Calculated properties

trigonal NbVCB [#156]
functional: PBE
DOS within ~0.2 eV of EF: 0.455 states/eV per atom
mean magnitude of the group velocity on the Fermi surface: 5.312 10⁵ m/s